DFT results

Within r2SCAN, the (11-20) Zn4KP3 surface [R-3m, rhombohedral] (8.0 Å slab) is found to have a surface energy σ of 0.54 J/m2. the (001) GaAuCa surface [C2/m, monoclinic] (10.7 Å slab) was studied in HSEsol (remark: doubtful: it includes the strain energy of another functional's geometry), where its surface energy σ equals 0.68 J/m2. the (001) AgScTe2 surface [P-421m, tetragonal] (9.1 Å slab) was studied in PBEsol, where its surface energy σ equals 0.30 J/m2. Within HSE06, the (10-10) La2Sr surface [P-3m1, trigonal] (9.8 Å slab) (remark: doubtful: it includes the strain energy of another functional's geometry) is found to have a surface energy σ of 0.64 J/m2. the (010) Sn2PbCs2Te4 surface [C2/m, monoclinic] (8.8 Å slab) was studied in HSE06, where its surface energy σ equals 0.20 J/m2. Within PBEsol, the (100) surface of La2Fe2O3S2 [I4/mmm] (5.9 Å film) is found to have a surface energy σ of 0.98 J/m2. the (11-20) Cu2YMg2Ge2 surface [R-3m, rhombohedral] (6.3 Å slab) was studied in r2SCAN (remark: doubtful: the cells may differ in a second way, such as a distortion that only some of them made, so their differences needn't come from the stated change), where its surface energy σ equals 1.18 J/m2. Within PET-OMAD-S (machine-learned potential), the (010) HgCd3SeTe3 surface [Cm, monoclinic] (9.1 Å slab) is found to have a surface energy σ of 0.22 J/m2. the (100) Ni4Co4Mn surface [I4/mmm, tetragonal] (14.8 Å slab) was studied in PBEsol, where its surface energy σ equals 2.76 J/m2. the (101) Al3PtRu2 surface [P4/mmm, tetragonal] (11.4 Å slab) was studied in r2SCAN, where its surface energy σ equals 2.57 J/m2. the (010) AlIn3N2As2 surface [Cm, monoclinic] (3.6 Å slab) was studied in r2SCAN+rVV10 (remark: doubtful: it includes the strain energy of another functional's geometry), where its surface energy σ equals 0.53 J/m2. Within optB88-vdW, the (110) MoW2Nb3 surface [P4mm, tetragonal] (9.0 Å slab) (remark: doubtful: it includes the strain energy of another functional's geometry) is found to have a surface energy σ of 2.84 J/m2. the (010) ZnCdO2 surface [Cmc21, orthorhombic] (12.6 Å slab) was studied in r2SCAN, where its surface energy σ equals 1.25 J/m2. The (110) surface of FeCoPd4 [P4/mmm] (7.6 Å film) was studied in PBEsol, where its surface energy σ equals 2.07 J/m2. Within r2SCAN, the (001) surface of MgPd2 [Pnma] (4.1 Å film) is found to have a surface energy σ of 1.48 J/m2. Within r2SCAN, the (010) GaFeGe surface [Fddd, orthorhombic] (8.5 Å slab) is found to have a surface energy σ of 1.08 J/m2. the (10-11) In6Cu7 surface [R-3m, rhombohedral] (8.9 Å slab) was studied in PET-MAD-S 1.6 (machine-learned potential), where its surface energy σ equals 0.71 J/m2. the (110) AlPt5 surface [P4/mmm, tetragonal] (9.8 Å slab) was studied in PBEsol, where its surface energy σ equals 2.03 J/m2. the (010) double perovskite RhZnLa2O6 surface (8.5 Å slab) was studied in r2SCAN, where its surface energy σ equals 1.31 J/m2. Within PET-OMat-S (machine-learned potential), the (11-20) Zn4SSe3 surface [P3m1, trigonal] (5.9 Å slab) is found to have a surface energy σ of 0.30 J/m2. Within r2SCAN, the (10-10) Zn3PdPt2Zr3 surface [P-62m, hexagonal] (18.6 Å slab) is found to have a surface energy σ of 2.08 J/m2. Within SevenNet-l3i5 (machine-learned potential), the (001) Ga4CoCa surface [Pmma, orthorhombic] (20.3 Å slab) is found to have a surface energy σ of 0.49 J/m2. Within PBEsol+D3(BJ), the (11-20) AlGa3P3Sb surface [R3m, rhombohedral] (4.0 Å slab) (remark: doubtful: it includes the strain energy of another functional's geometry) is found to have a surface energy σ of 0.84 J/m2. the (001) chromium(II) bromide surface [P42/mnm, tetragonal] (3.7 Å slab) was studied in vdW-DF2 (remark: doubtful: it includes the strain energy of another functional's geometry), where its surface energy σ equals 0.23 J/m2. the (001) RuP3 surface [P-1, triclinic] (3.6 Å slab) was studied in r2SCAN, where its surface energy σ equals 1.47 J/m2. Within vdW-DF-cx, the (110) surface of PtAuAg2 [Pmm2] (9.2 Å film) (remark: doubtful: it includes the strain energy of another functional's geometry) is found to have a surface energy σ of 1.46 J/m2. Within r2SCAN, the (001) surface of Pd3AsSe [C2/m] (6.4 Å film) is found to have a surface energy σ of 0.32 J/m2. the (110) In3AuTi4 surface [P4/mmm, tetragonal] (10.4 Å slab) was studied in LDA (remark: doubtful: it includes the strain energy of another functional's geometry), where its surface energy σ equals 1.71 J/m2. Within r2SCAN, the (100) surface of LaMnRuP2 [I-4m2] (4.0 Å film) (remark: doubtful: it includes the strain energy of another functional's geometry) is found to have a surface energy σ of 1.55 J/m2. the (100) Ag2CaSiSe4 surface [I222, orthorhombic] (10.6 Å slab) was studied in SevenNet-0 (machine-learned potential) (remark: doubtful: the cells may differ in a second way, such as a distortion that only some of them made, so their differences needn't come from the stated change), where its surface energy σ equals 0.18 J/m2. Within r2SCAN, the (10-10) PdCo5 surface [P-3m1, trigonal] (4.4 Å slab) is found to have a surface energy σ of 2.23 J/m2. Within r2SCAN, the (100) Pb2SeTe surface [Pmmn, orthorhombic] (4.4 Å slab) is found to have a surface energy σ of 0.21 J/m2.